Computed values

[GGA-PBE] ZrNi₄Pd [F4̄3m, cubic]: density of states within about 0.2 eV of the Fermi level = 1.049 states/eV per atom
[AM05] beta1-Cu₃Al [Fm3̄m, cubic]: density of states within about 0.2 eV of the Fermi level = 0.263 states/eV per atom, mean Fermi velocity = 11.90 10⁵ m/s
[GGA-PBEsol] NiCuAl2 [P4mm]: density of states within about 0.2 eV of the Fermi level = 0.312 states/eV per atom, mean Fermi velocity = 6.639 10⁵ m/s
[RPBE] InTlBi₂ [P3m1, trigonal], at 1.5 GPa: density of states within about 0.2 eV of the Fermi level = 0.069 states/eV per atom
[revPBE] TaCr₃Si₄ [R3, rhombohedral], +3% uniaxial strain along [0001], other dimensions held: density of states within about 0.2 eV of the Fermi level = 0.957 states/eV per atom, energy relative to the unstrained cell = 12.02 meV/atom, uniaxial stress, positive in tension = 9.236 GPa
[PBEsol+SOC] TiIr₂PtSi₄ [Pm, monoclinic], -3% uniaxial strain along [010]: density of states within about 0.2 eV of the Fermi level = 0.477 states/eV per atom
[r2SCAN+D3(BJ)] Ba₂N (dibarium nitride) [R3̄m, rhombohedral]: density of states within about 0.2 eV of the Fermi level = 0.530 states/eV per atom, mean Fermi velocity = 3.091 10⁵ m/s
[GGA-PBE] Cu₂CdSnO₄ [P3̄m1, trigonal]: density of states within about 0.2 eV of the Fermi level = 0.587 states/eV per atom, largest spin moment on one atom = 0.000 μB